Simulation summary

| Formula | Space group | Case | Theory | Remark | Result |
|---|---|---|---|---|---|
| RuTi | Pm-3m | Cd dissolved, element-rich limits at μ_i = μ_i(pure element) or where a vacancy formation energy reaches zero, other compounds neglected | RPBE on r²SCAN geometries | the same calculation in r2SCAN missed its lab check; may not be converged with the cell's size; this route is in doubt | equilibrium activation energy for diffusion by the Ti vacancy mechanism, relative to its most stable site (Ru-rich limit) 4.51 eV; equilibrium activation energy for diffusion by the Ti vacancy mechanism, relative to its most stable site (Ti-rich limit) 6.92 eV |
| TiB2 | P6/mmm | dissolved Zn, rich limits set by the pure elements or spontaneous vacancies, ignoring other compounds | PBEsol on r²SCAN geometries | the same calculation in r2SCAN missed its lab check; may not be converged with the cell's size; this route is in doubt | equilibrium activation energy for diffusion by the Ti vacancy mechanism, relative to its most stable site (Ti-rich limit) 13.57 eV; equilibrium activation energy for diffusion by the Ti vacancy mechanism, relative to its most stable site (B-rich limit) 7.49 eV |